First-principles data

[DFT (LDA)] Ti2AgCu3Al2 (Pm, no. 6): density of states within about 0.2 eV of the Fermi energy = 0.803 states/eV per atom, largest atomic spin magnetic moment = 0.000 μB
[rev-vdW-DF2] BaZrTe6 (Amm2), +1.5% biaxial strain in the (001) plane, other dimensions held (remark: doubtful): density of states within about 0.2 eV of the Fermi energy = 0.390 states/eV per atom
[AM05] MgReSbBi (I4/mmm): density of states within about 0.2 eV of the Fermi energy = 0.775 states/eV per atom
[DFT (PBEsol)] PdNiSi2 (P21/m, no. 11): density of states within about 0.2 eV of the Fermi energy = 0.310 states/eV per atom
[DFT (LDA)] TaTi3Si4 (Pmmm, no. 47): density of states within about 0.2 eV of the Fermi energy = 0.564 states/eV per atom
[DFT (PBEsol)] platinum: density of states within about 0.2 eV of the Fermi energy = 1.797 states/eV per atom, mean carrier speed at the Fermi energy = 4.250 10⁵ m/s, isotropic shear modulus μ (Hill approximation) = 65.73 GPa, polycrystalline Young's modulus (Hill) = 183.1 GPa, elastic constant C11 = 351.7 GPa, elastic constant C12 = 251.9 GPa [experimental value: shear modulus 61 GPa (fcc, commercial purity), Young's modulus 170 GPa (polycrystal, wire), C11 347 GPa (cubic, single crystal, 298 K), C12 250.7 GPa (fcc, 298 K)]
[DFT (r2SCAN)] MgHg2N2 (I4/mcm, no. 140): density of states within about 0.2 eV of the Fermi energy = 0.632 states/eV per atom
[DFT (PBE)] NiBi2 (P31m, no. 157), on the lattice of PtBi2 (remark: doubtful): density of states within about 0.2 eV of the Fermi energy = 0.535 states/eV per atom
[DFT (LDA)] PbZnSe2 (R-3m, no. 166), on the lattice of PbZnS2: density of states within about 0.2 eV of the Fermi energy = 0.097 states/eV per atom
[AM05] TaAg3 (Pm-3m): density of states within about 0.2 eV of the Fermi energy = 1.783 states/eV per atom
[DFT (r2SCAN)] ZrTiSi2 (Pmn21, no. 31): density of states within about 0.2 eV of the Fermi energy = 0.272 states/eV per atom
[DFT (PBEsol)] Co2PdPtCu4 (P4mm, no. 99): density of states within about 0.2 eV of the Fermi energy = 0.759 states/eV per atom, degree of spin polarisation around EF = -50.58 %, largest atomic spin magnetic moment = 1.821 μB
[rSCAN] Mg3Bi (Pm-3m, no. 221): density of states within about 0.2 eV of the Fermi energy = 0.363 states/eV per atom
[DFT (PBE)] NiCuSe2S2 (P2/m, no. 10), +6.75% shear strain between [010] and [100]: density of states within about 0.2 eV of the Fermi energy = 0.595 states/eV per atom, elastic strain energy = 2.904 meV/atom, τ = 0.723 GPa
[DFT (PBEsol)] hcp Cd (P63/mmc): density of states within about 0.2 eV of the Fermi energy = 0.212 states/eV per atom, mean carrier speed at the Fermi energy = 13.81 10⁵ m/s, direction-averaged Drude plasma frequency = 8.055 eV, in-plane Drude plasma frequency = 7.674 eV, c-axis Drude plasma frequency = 8.767 eV, directionally averaged resistivity–mean free path product = 11.77 10⁻¹⁶ Ω m²
[rVV10] Sn3SSe5 (P3m1, no. 156), on the lattice of Pt3SSe5: density of states within about 0.2 eV of the Fermi energy = 0.277 states/eV per atom
[DFT (PBE)] Li2ZnNbO4 (P-6m2, no. 187): density of states within about 0.2 eV of the Fermi energy = 0.056 states/eV per atom
[DFT (r2SCAN)] tungsten phosphide (P63mc, no. 186): density of states within about 0.2 eV of the Fermi energy = 0.609 states/eV per atom, mean carrier speed at the Fermi energy = 4.660 10⁵ m/s
[DFT (PBEsol)] CaHfCd6 (P4/mmm, no. 123): density of states within about 0.2 eV of the Fermi energy = 0.588 states/eV per atom
[rSCAN] HfAu2 (I4/mmm, no. 139): density of states within about 0.2 eV of the Fermi energy = 0.460 states/eV per atom, mean carrier speed at the Fermi energy = 3.141 10⁵ m/s
[SCAN] Cu2MnSn (Cmcm), -2.25% biaxial strain in the (100) plane: density of states within about 0.2 eV of the Fermi energy = 0.397 states/eV per atom, degree of spin polarisation around EF = -33.78 %, largest atomic spin magnetic moment = 3.884 μB [experimental value: unstrained Cu2MnSn (Heusler, Fm-3m): ordered moment 4.1 μB (for Mn)]
[DFT (r2SCAN)] TiW (Pm-3m, no. 221): density of states within about 0.2 eV of the Fermi energy = 1.606 states/eV per atom, mean carrier speed at the Fermi energy = 4.608 10⁵ m/s
[DFT (r2SCAN)] FeB-type titanium monosilicide (Pnma, no. 62): density of states within about 0.2 eV of the Fermi energy = 0.271 states/eV per atom
[DFT (PBEsol)] CoNiSi2 (Pmn21, no. 31): density of states within about 0.2 eV of the Fermi energy = 0.314 states/eV per atom
[DFT (LDA)] alpha-manganese(II) telluride (remark: doubtful): density of states within about 0.2 eV of the Fermi energy = 0.208 states/eV per atom
[DFT (PBEsol)] SnZn3O4 (P4/mmm, no. 123): density of states within about 0.2 eV of the Fermi energy = 0.099 states/eV per atom
[DFT (LDA)] hcp Ru (P63/mmc), +2% biaxial strain in the (0001) plane: density of states within about 0.2 eV of the Fermi energy = 0.817 states/eV per atom, mean carrier speed at the Fermi energy = 6.374 10⁵ m/s, elastic strain energy = 23.15 meV/atom, avg. in-plane stress (+ = tension) = 13.43 GPa
[DFT (PBE)] NbWS2Se2 (P-6m2, no. 187), at 2 GPa: density of states within about 0.2 eV of the Fermi energy = 0.483 states/eV per atom
[DFT (PBEsol)] MnFe2CoGe2 (P3m1): density of states within about 0.2 eV of the Fermi energy = 0.630 states/eV per atom, degree of spin polarisation around EF = 72.24 %, largest atomic spin magnetic moment = 2.680 μB
[DFT (PBE)] Co6Cd2CN (P4/mmm, no. 123) (remark: doubtful): density of states within about 0.2 eV of the Fermi energy = 1.030 states/eV per atom
[LDA+SOC] simple cubic bismuth, at 3 GPa: density of states within about 0.2 eV of the Fermi energy = 0.567 states/eV per atom, mean carrier speed at the Fermi energy = 12.85 10⁵ m/s
[DFT (LDA)] CoNi (R-3m, no. 166): density of states within about 0.2 eV of the Fermi energy = 1.078 states/eV per atom, mean carrier speed at the Fermi energy = 3.471 10⁵ m/s, degree of spin polarisation around EF = -71.19 %, largest atomic spin magnetic moment = 1.669 μB [experimental value: CoNi (Fm-3m): ordered moment 1.8 μB (for Co, neutron diffraction)]